First-principles data

InBi (P4/mmm), (101) surface / r2SCAN (remark: perhaps lowered by a distortion) / surface formation energy: 0.22 J/m²
Zn$_2$GaGeI$_3$ (Pmm2), (100) surface / r2SCAN / surface formation energy: 0.28 J/m²
Ba6CoSc2Ta3O18 (R-3m), (10-17) surface, no spin / r²SCAN+rVV10 / surface formation energy: 1.43 J/m²
Cs$_2$RbFeF$_6$ (Fm$\bar{3}$m), (110) surface / r²SCAN+U / surface formation energy: 0.33 J/m²
CuBe$_2$AlTe$_4$ (I$\bar{4}$), (102) surface / r²SCAN+rVV10 / surface formation energy: 0.56 J/m²
RuOs3Si4 (Im-3m), (100) surface / r2SCAN / surface formation energy: 1.98 J/m²
Na3BSe3 (P21/c), (101) surface / r2SCAN / surface formation energy: 0.27 J/m²
CaMg2P2 (P-3m1), (10-12) surface / r2SCAN / surface formation energy: 0.88 J/m²
Ir$_2$Sn$_3$ (P$\bar{3}$m1), (01$\bar{1}$2) surface / r2SCAN / surface formation energy: 0.68 J/m²
HgSe$_2$ (Pa$\bar{3}$), (210) surface / r²SCAN+rVV10 / surface formation energy: 0.29 J/m²
Rb$_2$Na$_2$Sn$_2$Sb$_2$BrCl (P$\bar{3}$m1), (0001) surface / r²SCAN+rVV10 (remark: may be polar) / surface formation energy: 0.48 J/m²
Cu$_2$HfTe$_3$ (Cc), (010) surface / r2SCAN (remark: perhaps lowered by a distortion) / surface formation energy: 0.21 J/m²
Ba4Si4C3 (P21), (010) surface / r2SCAN / surface formation energy: 0.48 J/m²
NaBi$_2$TaO$_6$ (Pa$\bar{3}$), (100) surface / r2SCAN / surface formation energy: 0.77 J/m²
Sc$_2$Cu$_2$In (P4/mbm), (001) surface / r2SCAN / surface formation energy: 1.54 J/m²
Li$_3$NiIr$_5$Zn (Cm), (40$\bar{3}$) surface, without spin polarization / PBEsol / surface formation energy: 2.04 J/m²
RbCu$_3$Se$_2$ (R$\bar{3}$m), (11$\bar{2}$0) surface / r²SCAN+rVV10 (remark: perhaps lowered by a distortion) / surface formation energy: 0.20 J/m²
ScGaNb2O8 (Cm), (001) surface / r2SCAN / surface formation energy: 0.64 J/m²
SiC (P63), (12-30) surface / r2SCAN / surface formation energy: 2.53 J/m² [measured: SiC (hexagonal, P63mc): mean surface energy = 3 J/m²]
LiZr$_3$TaN$_6$ (Fdd2), (010) surface / r2SCAN / surface formation energy: 0.97 J/m²
InSn$_2$Te$_2$Se (Imm2), (010) surface / r2SCAN / surface formation energy: 0.19 J/m²
CdSbP (P4$_1$2$_1$2), (103) surface / r2SCAN (remark: perhaps lowered by a distortion) / surface formation energy: 0.41 J/m²
AlSiPN$_4$ (P2$_1$/m), (10$\bar{1}$) surface / r2SCAN / surface formation energy: 1.62 J/m²
Hg$_4$Se$_3$S (Pmn2$_1$), (010) surface / r²SCAN+rVV10 (remark: perhaps lowered by a distortion) / surface formation energy: 0.27 J/m²